{"compound": "Ti2VMoS8", "space_group": "Pmm2", "method": "rev-vdW-DF2", "remark": "doubtful", "extinction coefficient at 589 nm": 1.282}
{"compound": "Mo3Al2", "space_group": "P4/mbm", "method": "DFT-r2SCAN", "remark": "doubtful: two programs disagree under PBEsol", "extinction coefficient at 589 nm": 2.243, "extinction coefficient at 193 nm": 1.872}
{"compound": "Ag3CuS2", "space_group": "I41/a", "system": "+1.6% biaxial strain in the (001) plane", "method": "DD-r2SCANH", "remark": "doubtful", "extinction coefficient at 589 nm": 0.117}
{"compound": "Lu3ScSb4", "space_group": "Pm-3m", "method": "DFT-r2SCAN", "remark": "doubtful", "extinction coefficient at 589 nm": 1.763}
{"compound": "ordered Au2HfSe2.5S0.5", "space_group": "Pm", "method": "DFT (LDA)", "remark": "doubtful", "extinction coefficient at 589 nm": 1.915}
{"compound": "MgZn3Se2Te2", "space_group": "Cmm2", "method": "DFT-PBEsol", "remark": "doubtful", "extinction coefficient at 589 nm": 0.208}
{"compound": "Pb3CdSe4", "space_group": "I4/mmm", "method": "DFT-HSE06", "remark": "doubtful", "extinction coefficient at 589 nm": 1.026}
{"compound": "Ba2CdPBi", "space_group": "Cmc21", "method": "DFT-PBEsol", "remark": "doubtful", "extinction coefficient at 589 nm": 1.796}
{"compound": "Mg2GeO4", "space_group": "C2/m", "system": "on the lattice of Mg2SnO4", "method": "CAM-B3LYP", "extinction coefficient at 589 nm": 0.000}
{"compound": "FeTi2Si2", "space_group": "C2/m", "method": "DFT-r2SCAN", "remark": "doubtful: two programs disagree under PBEsol", "extinction coefficient at 589 nm": 3.105}
{"compound": "MgHg3Se2Te2", "space_group": "Cmm2", "system": "on the lattice of MgCd3Se2Te2", "method": "mBJ", "remark": "doubtful", "extinction coefficient at 589 nm": 0.513}
{"compound": "BeAg2GeS4", "space_group": "I-4", "method": "DFT-HSE06", "remark": "doubtful: two programs disagree under PBEsol", "extinction coefficient at 589 nm": 0.000}
{"compound": "HfZrPtS3Se3", "space_group": "Cm", "method": "TASK", "remark": "doubtful", "extinction coefficient at 589 nm": 0.882}
{"compound": "Hf3Nb3Ge2Si", "space_group": "P-62m", "method": "DFT-PBEsol", "remark": "doubtful: two programs disagree under PBEsol", "extinction coefficient at 589 nm": 3.523}
{"compound": "SnCdSSe", "space_group": "P2/m", "system": "(001)-plane biaxial strain: -0.8%", "method": "DFT-r2SCAN", "remark": "doubtful", "extinction coefficient at 589 nm": 2.361}
{"compound": "AgSnTlS3", "space_group": "Cmcm", "system": "(001)-plane biaxial strain: +0.8%", "method": "DFT-HSE06", "remark": "doubtful", "extinction coefficient at 589 nm": 0.452}
{"compound": "Ru4Pd4Ni", "space_group": "I4/mmm", "system": "[001] axis strained uniaxially by +3%", "method": "DFT-PBEsol", "remark": "doubtful: two programs disagree under PBEsol", "extinction coefficient at 589 nm": 5.723}
{"compound": "CaReF6", "space_group": "R-3", "system": "[0001] axis strained uniaxially by -2.4%", "method": "B1WC", "extinction coefficient at 589 nm": 0.000}
{"compound": "InGa3PSb3", "space_group": "Amm2", "method": "DFT-HSE06", "remark": "doubtful", "extinction coefficient at 589 nm": 0.796}
{"compound": "PbSe2", "space_group": "Pbcn", "method": "DFT-HSE06", "remark": "doubtful", "extinction coefficient at 589 nm": 0.916}
{"compound": "Ca3Ga3Sn2VO14", "space_group": "P321", "system": "on the lattice of Ca3Al3Sn2VO14", "method": "DFT-PBEsol", "remark": "doubtful", "extinction coefficient at 589 nm": 0.222}
{"compound": "WCo3Al2", "space_group": "P4/mmm", "method": "DFT-PBEsol", "remark": "doubtful: two programs disagree under PBEsol", "extinction coefficient at 589 nm": 3.426}
{"compound": "In3Ga5As7Sb", "space_group": "Pm", "method": "DFT-PBEsol", "remark": "doubtful", "extinction coefficient at 589 nm": 1.503}
{"compound": "PbBi2S4", "space_group": "Cmcm", "method": "DFT-r2SCAN", "remark": "doubtful", "extinction coefficient at 589 nm": 0.874}
{"compound": "Mn3Ta5", "space_group": "P4/mmm", "method": "DFT-r2SCAN", "remark": "doubtful", "extinction coefficient at 589 nm": 3.704}
{"compound": "YLu2Au3", "space_group": "P4/mmm", "method": "OFR2", "remark": "doubtful", "extinction coefficient at 589 nm": 2.365}
{"compound": "TiCoGe", "space_group": "P-62m", "method": "DFT-PBEsol", "remark": "doubtful: two programs disagree under PBEsol", "extinction coefficient at 589 nm": 3.389}
{"compound": "Cr", "space_group": "Im-3m", "system": "(001)-plane biaxial strain: +0.5%", "method": "DFT-PBEsol", "remark": "doubtful: two programs disagree under PBEsol", "extinction coefficient at 589 nm": 4.184, "extinction coefficient at 193 nm": 1.623}
{"compound": "Lu2S3", "space_group": "Pnma", "method": "r2SCAN+D3(BJ)", "remark": "doubtful", "extinction coefficient at 589 nm": 0.192}
{"compound": "Sr4Al2Ge2AsP", "space_group": "Pm", "method": "mTASK", "remark": "doubtful", "extinction coefficient at 589 nm": 0.791}
{"compound": "Ti4TaCu5", "space_group": "P4/mmm", "method": "DFT-PBEsol", "remark": "doubtful: two programs disagree under PBEsol", "extinction coefficient at 589 nm": 2.884}
{"compound": "NbCo2Ag", "space_group": "Fm-3m", "method": "DFT-r2SCAN", "remark": "doubtful: two programs disagree under PBEsol", "extinction coefficient at 589 nm": 3.414, "extinction coefficient at 193 nm": 1.877}